According to r²SCAN, Sc3ZrZn8 (P3m1) has an average Bader volume of Sc of 12.4 Å^3, an average Bader volume of Zr of 17.7 Å^3 and an average Bader volume of Zn of 18.0 Å^3. At the r²SCAN level, Ca2Ni2Ag (Immm, No. 71) shows an average Bader volume of Ca of 14.3 Å^3, an average Bader volume of Ni of 21.4 Å^3 and an average Bader volume of Ag of 26.3 Å^3. At the r²SCAN level, Er2Si2O7 (C2/m) shows an average Bader volume of Er of 13.2 Å^3, an average Bader volume of Si of 2.7 Å^3 and an average Bader volume of O of 15.4 Å^3. According to r2SCAN+U, LaCrTaO6 (P-31c, No. 163) has an average Bader volume of La of 19.1 Å^3, an average Bader volume of Cr of 6.7 Å^3, an average Bader volume of Ta of 9.0 Å^3 and an average Bader volume of O of 14.1 Å^3. According to r²SCAN, YScTeSe (R3m) has an average Bader volume of Y of 16.1 Å^3, an average Bader volume of Sc of 13.5 Å^3, an average Bader volume of Te of 38.0 Å^3 and an average Bader volume of Se of 31.2 Å^3. According to r2SCAN+U, BiScCr2O6 (R3, No. 146) has an average Bader volume of Bi of 16.3 Å^3, an average Bader volume of Sc of 9.0 Å^3, an average Bader volume of Cr of 7.7 Å^3 and an average Bader volume of O of 12.0 Å^3. At the r²SCAN level, MgNi4Si6 (I-42m, No. 121) shows an average Bader volume of Mg of 5.5 Å^3, an average Bader volume of Ni of 13.8 Å^3 and an average Bader volume of Si of 14.8 Å^3. At the r²SCAN level, Ti4InGeC2 (P-6m2, No. 187) shows an average Bader volume of Ti of 9.7 Å^3, an average Bader volume of In of 25.5 Å^3, an average Bader volume of Ge of 21.9 Å^3 and an average Bader volume of C of 13.4 Å^3. According to r²SCAN, Zr2TiNiPd3As4 (Pm, No. 6) has an average Bader volume of Zr of 13.7 Å^3, an average Bader volume of Ti of 10.7 Å^3, an average Bader volume of Ni of 12.9 Å^3, an average Bader volume of Pd of 18.3 Å^3 and an average Bader volume of As of 20.8 Å^3. According to r²SCAN, RbSbB2O6 (Pmn2_1, No. 31) has an average Bader volume of Rb of 25.6 Å^3, an average Bader volume of Sb of 8.4 Å^3, an average Bader volume of B of 1.6 Å^3 and an average Bader volume of O of 16.0 Å^3. At the r²SCAN level, In4Sn3 (P2_1/m, No. 11) shows an average Bader volume of In of 26.3 Å^3 and an average Bader volume of Sn of 28.3 Å^3. At the r2SCAN+rVV10 level, RbK2Au3Sb2 (R-3m, No. 166) shows an average Bader volume of Rb of 30.2 Å^3, an average Bader volume of K of 21.2 Å^3, an average Bader volume of Au of 29.1 Å^3 and an average Bader volume of Sb of 40.5 Å^3. At the r2SCAN+rVV10 level, Fr2MnTe2S6 (P-3c1, No. 165) shows an average Bader volume of Fr of 41.4 Å^3, an average Bader volume of Mn of 11.8 Å^3, an average Bader volume of Te of 25.8 Å^3 and an average Bader volume of S of 31.3 Å^3. According to r2SCAN+rVV10, SrCaCdBiAs (Cmc2_1, No. 36) has an average Bader volume of Sr of 21.5 Å^3, an average Bader volume of Ca of 14.6 Å^3, an average Bader volume of Cd of 24.2 Å^3, an average Bader volume of Bi of 48.9 Å^3 and an average Bader volume of As of 37.1 Å^3. According to r2SCAN+U, KCuGaF6 (Pnma, No. 62) has an average Bader volume of K of 20.7 Å^3, an average Bader volume of Cu of 8.9 Å^3, an average Bader volume of Ga of 6.4 Å^3 and an average Bader volume of F of 13.9 Å^3. According to r²SCAN, MgNi9Sb2 (P4/mmm) has an average Bader volume of Mg of 4.8 Å^3, an average Bader volume of Ni of 12.3 Å^3 and an average Bader volume of Sb of 16.0 Å^3. According to r²SCAN, PdPtSb4 (P2_1/c, No. 14) has an average Bader volume of Pd of 19.8 Å^3, an average Bader volume of Pt of 22.9 Å^3 and an average Bader volume of Sb of 23.9 Å^3. According to r²SCAN, KNbV2O8 (Pnma, No. 62) has an average Bader volume of K of 20.9 Å^3, an average Bader volume of Nb of 8.9 Å^3, an average Bader volume of V of 7.6 Å^3 and an average Bader volume of O of 16.7 Å^3. At the r2SCAN+rVV10 level, C20H14N2O8 (P-1, No. 2) shows an average Bader volume of C of 8.9 Å^3, an average Bader volume of H of 4.3 Å^3, an average Bader volume of O of 17.7 Å^3 and an average Bader volume of N of 13.5 Å^3. According to r²SCAN, RhIrGaAl (F-43m, No. 216) has an average Bader volume of Rh of 17.6 Å^3, an average Bader volume of Ir of 21.6 Å^3, an average Bader volume of Ga of 10.1 Å^3 and an average Bader volume of Al of 4.6 Å^3. At the r²SCAN level, La3In4Si (I4/mcm, No. 140) shows an average Bader volume of La of 24.8 Å^3, an average Bader volume of In of 30.3 Å^3 and an average Bader volume of Si of 32.7 Å^3. According to r2SCAN+rVV10, Sr3GeS4 (Pmn2_1, No. 31) has an average Bader volume of Sr of 18.9 Å^3, an average Bader volume of Ge of 21.6 Å^3 and an average Bader volume of S of 33.1 Å^3. At the r2SCAN+rVV10 level, Cs2RbInBi2 (Ibam, No. 72) shows an average Bader volume of Cs of 45.9 Å^3, an average Bader volume of Rb of 30.8 Å^3, an average Bader volume of In of 27.9 Å^3 and an average Bader volume of Bi of 60.4 Å^3. At the r2SCAN+rVV10 level, Ba6Sb3O2 (I4/mmm, No. 139) shows an average Bader volume of Ba of 29.2 Å^3, an average Bader volume of Sb of 58.7 Å^3 and an average Bader volume of O of 18.6 Å^3.